Computed values

crystal	space group	case	method	remark	result
wurtzite GaN	-	Sc-N pair (Sc_Ga–Nᵢ), charge +1, spin 1, about Cs symmetry, nucleus: Sc with 6 N at 2.03 to 2.64 Å, part of the defect, 2.12 Å from the atom with the most spin	DD-PBE0 on HSE06 geometries	not checked against measurements	eQV_zz/h at the ⁴⁵Sc nucleus -41.4 MHz
ordered Hf₀.₅Zr₀.₅O₂	Pc	Sc-Si pair (Sc_Hf–Si_Hf), polar orthorhombic phase, Hf and Zr in alternate (001) planes, charge 0, spin 1/2, about C1 symmetry, nucleus: Sc with 7 O at 2.04 to 2.80 Å, part of the defect, 2.8 Å from the atom with the most spin	HSE06	not checked against measurements; a lower, rearranged state exists	eQV_zz/h at the ⁴⁵Sc nucleus -20.8 MHz; asymmetry of the EFG tensor 0.56
4H-SiC	P6₃mc	Sc-F pair (Sc_Si–Fᵢ), 4H polytype, charge +1, spin 1/2, on the quasi-cubic site of Si, about Cs symmetry, nucleus: Sc with 1 F at 1.88 Å, 4 C at 2.06 to 2.20 Å and 3 Si at 2.60 Å, part of the defect, 2.17 Å from the atom with the most spin	HSE06	not checked against measurements	eQV_zz/h at the ⁴⁵Sc nucleus -22.9 MHz; asymmetry of the EFG tensor 0.65
monoclinic ZrO₂	-	Sc-Ta pair (Sc_Zr–Ta_Zr), charge +1, spin 1/2, about C1 symmetry, nucleus: Sc with 7 O at 2.06 to 2.27 Å, part of the defect, 2.14 Å from the atom with the most spin	PBEsol on HSE06 geometries	not checked against measurements	eQV_zz/h at the ⁴⁵Sc nucleus -6.66 MHz
cubic Y₂O₃	-	Sc on the Y site (Sc_Y), charge +1, spin 1/2, on the Y site with 6 O at a mean 2.28 Å, about C1 symmetry, nucleus: Sc with 6 O at 2.07 to 2.29 Å, part of the defect, 2.29 Å from the atom with the most spin	r2SCAN on HSE06 geometries	not checked against measurements	eQV_zz/h at the ⁴⁵Sc nucleus -22.6 MHz
wurtzite AlN	P6₃mc	Sc-Ti pair (Sc_Al–Ti_Al), charge 0, spin 1/2, about Cs symmetry, nucleus: Sc with 4 N at 2.03 to 2.09 Å, part of the defect, 3.12 Å from the atom with the most spin	r2SCAN on HSE06 geometries	not checked against measurements	eQV_zz/h at the ⁴⁵Sc nucleus -11.4 MHz
m-HfO₂	-	Sc-H pair (Sc_Hf–Hᵢ), charge +1, spin 1/2, about C1 symmetry, nucleus: Sc with 7 O at 2.10 to 2.27 Å and 1 H at 2.27 Å, part of the defect, 2.27 Å from the atom with the most spin	DD-PBE0 on HSE06 geometries	not checked against measurements	eQV_zz/h at the ⁴⁵Sc nucleus 10.5 MHz